Computed values

non-crystalline Ga-Zn oxide of metal composition Ga:Zn = 1:5, O vacancy holding one H (charge 0; as H on metal; the missing O was bonded to 4 Zn; nearest metals Zn at 2.0 Å, Zn at 2.0 Å, Zn at 2.1 Å, Zn at 2.3 Å and Zn at 3.5 Å); LAK on r²SCAN geometries (remark: not checked against measurements; a learned potential made the glass; it may ionize in a larger cell; this form is never the stable one in HSE06); RMS field spread σ_B of the whole In, Ga and H EPR hyperfine pattern about its center of gravity 1.4 mT; RMS field spread σ_B of the whole In, Ga and H EPR hyperfine pattern about its center of gravity (largest single-nucleus contribution excluded) 0.7 mT; spin participation ratio (as a fraction of a cell of about 150 atoms) 0.053